Formula & Symmetry & Method & Remark & Result \\
\hline
Pnma PbCl2(001) on top of R-3m KLuS2(0001) & - & r²SCAN+rVV10 with HSE06 band edges & - & VBO (PbCl2 relative to KLuS2) -1.83 eV; CBO (PbCl2 relative to KLuS2) -0.857 eV \\
Fm-3m Ag(111) on top of Fm-3m Al(111) & - & r²SCAN+rVV10 & - & interfacial work of separation 2.32 J/m²; d_min (film–substrate) 2.76 Å; contact potential difference (CPD) 0.499 eV \\
C2/c Pd5B2(100) on P42/mnm TiO2(100) & - & r²SCAN+rVV10 with HSE06 band edges & this method failed a lab check: a barrier's change between two metals on one substrate & n-SBH 0.462 eV; p-SBH 2.91 eV \\
Im-3m K(111)/R-3m CdCl2(0001) interface & - & r²SCAN+rVV10 with HSE06 band edges & this method failed a lab check: a barrier's change between two metals on one substrate & n-SBH -0.0369 eV; p-SBH 4.90 eV \\
PrIr4Ga & P-6m2 & r2SCAN & 4f moments left out & magnetic moment per atom 0.0 μ_B/atom \\
P4_2/mnm RuO2(100) on top of I4/mcm TiSb2(110) & - & r²SCAN+rVV10 & - & interfacial work of separation 3.51 J/m²; d_min (film–substrate) 1.80 Å; contact potential difference (CPD) 1.02 eV \\
junction between In0.625Ga0.375As and In0.5625Al0.375Ga0.0625As0.3125P0.6875, (001) orientation, at the in-plane lattice constant of InP & - & HSE06 with spin–orbit coupling & - & CBO (In0.5625Al0.375Ga0.0625As0.3125P0.6875 relative to In0.625Ga0.375As) 0.719 eV; VBO (In0.625Ga0.375As relative to In0.5625Al0.375Ga0.0625As0.3125P0.6875) 0.418 eV; calculated band gap of In0.625Ga0.375As 0.536 eV; calculated band gap of In0.5625Al0.375Ga0.0625As0.3125P0.6875 1.67 eV \\
MgPSe3/ZrSSe bilayer & - & HSE06 with r²SCAN's spin-orbit shift & - & calculated band gap of ZrSSe 1.38 eV; calculated band gap of MgPSe3 3.04 eV \\
Zn5Si2O8(O2) & C2221 & r2SCAN & - & modulus of elasticity in tension 92 GPa \\
Ti3Si & I-4 & r2SCAN & - & heat of formation -0.5 eV/atom \\
junction between NaSbO3 and PbZr0.25Ge0.75O3, (001) orientation, at the in-plane lattice constant of LSAT & - & a dielectric-dependent hybrid with spin–orbit coupling & - & VBO (NaSbO3 relative to PbZr0.25Ge0.75O3) -1.67 eV; calculated band gap of NaSbO3 3.63 eV; calculated band gap of PbZr0.25Ge0.75O3 3.28 eV \\
F-43m CuI(100) on top of F-43m CdS(100), coincidence cell 2 & - & r²SCAN+rVV10 with HSE06 band edges & - & VBO (CuI relative to CdS) 1.59 eV; CBO (CuI relative to CdS) 2.03 eV \\